We ran r²SCAN on a (010)-oriented surface of silver mercury indium selenide (AgHg2InSe4) [Cm, No. 8] and found that its surface energy is 0.23 J/m².